First-principles data

IrY2Sb [Amm2, #38] by r²SCAN -> N(E_F) 0.34 per eV per atom
NiCO4 [P2_1, #4] by HSE -> calculated bandgap energy 3.48 eV
Ni2SrSb2 [P4/nmm, #129] by r²SCAN -> shortest Ni–Sb distance 2.57 Å, shortest Sr–Ni distance 3.34 Å
NiCaGeN [P4/nmm, #129] by r²SCAN -> real part of the dielectric constant at a wavelength of 633 nm 7.5, optical dielectric constant (imaginary part, 633 nm) 7.1
IrMgSi [Pnma, #62] by r²SCAN -> lightness (L*) 75, color coordinate a* -2, b* value 9, C* value in CIELAB color space 10
C4H18N2O9P2 [P-1] by r²SCAN+rVV10 -> average electron effective mass 0.96 m₀
bismuth copper oxysulfide (BiCuOS) [P4/nmm, #129] by r²SCAN -> shear modulus 37.2 GPa, E 98.8 GPa, Poisson ratio (ν) 0.33, theoretical density 8.29 g/cm³, hydrostatic bulk modulus 93.4 GPa, universal elastic anisotropy (A_U) 0.32
ZrAg2CsCl8 [P-1, #2] by r²SCAN+rVV10 -> N(E_F) 0.26 per eV per atom
Pt3Ca2Si5 [Ibam, #72] by r²SCAN -> N(E_F) 0.27 per eV per atom
Nb6ZnS8 [P-3, #147] by r²SCAN -> ε″ (interband, 0.5 eV) 6.4, ε″ (interband, 0.75 eV) 6.8, ε″ (interband, 1 eV) 5.6, ε″ (interband, 1.25 eV) 14, ε″ (interband, 1.5 eV) 20, ε″ (interband, 2 eV) 12
WCr3Li2O8 [Cc, #9] by HSE -> calculated bandgap energy 1.43 eV
PdW3Ta4 [Pmmm, #47] by r²SCAN -> ε″ (interband, 3 eV) 16, ε″ (interband, 5 eV) 16
dicalcium ferrite (Ca2Fe2O5) [Fmmm, #69] by r²SCAN+U shifted to the HSE06 gap -> lowest photon energy with direct absorption coefficient α_dir ≥ 1 μm⁻¹ 3.62 eV, calculated absorption onset relative to the band gap 0.63 eV, lowest photon energy with direct absorption coefficient α_dir ≥ 10 μm⁻¹ 4.19 eV, linear absorption coefficient (direct transitions, 589 nm) 0.00 per μm, ideal PCE at 0.5 μm absorber thickness (direct transitions only) 0.9 %
distrontium germanide (Sr2Ge) [Fm-3m, #225] by r²SCAN -> formation energy relative to the convex hull 7 meV per atom, cohesive energy of the solid 3.13 eV per atom, theoretical density 3.68 g/cm³
Zn2YGe2 [Cmcm, #63] by r²SCAN -> dip position in the reflection spectrum 420 nm, reflectance R(λ_dip) 52 %
MnLi5O4 [P-1, #2] by r²SCAN+U -> E(VB) − E(VB−1) in the spin channel of the valence-band maximum 0.14 eV
Fr2AgCmBr6 [Fm-3m, #225] by r²SCAN+rVV10 -> magnitude of the Cm spin magnetic moment with spin-orbit coupling 6.55 Bohr magnetons
V2TiNa2S6 [C2/m, #12] by r²SCAN -> N_3d(E_F) of Ti in states/(eV·Ti atom) 0.033, N_3d(E_F) of V in states/(eV·V atom) 0.60, N_3p(E_F) of S in states/(eV·S atom) 0.085
CrPrB4 [Pbam, #55] by r²SCAN (remark: 4f moments left out) -> logarithmic derivative of the magnetic moment with respect to volume 1.74, hydrostatic bulk modulus 186 GPa
YbPb2P2 [R-3m] by r²SCAN+rVV10 -> number of electrons in occupied 3p states per P atom 3.7, occupied P 3p band center relative to the Fermi level -3.42 eV
Ni9Mg2Ca [R-3m, #166] by r²SCAN -> modulus of the magnesium nuclear quadrupole coupling e²Qq/h 0.935 MHz, highest ν_NQR(Mg) 0.281 MHz
Sn5InAu4 [Immm, #71] by r²SCAN -> volume per atom 25.6 A^3/atom
Sn3InCa3 [C2/m, #12] by r²SCAN (remark: elastically unstable) -> theoretical density 4.77 g/cm³
C10H18CaCl2F2N2O4 [P2_1, #4] by r²SCAN+rVV10 -> formation energy per atom -0.69 eV per atom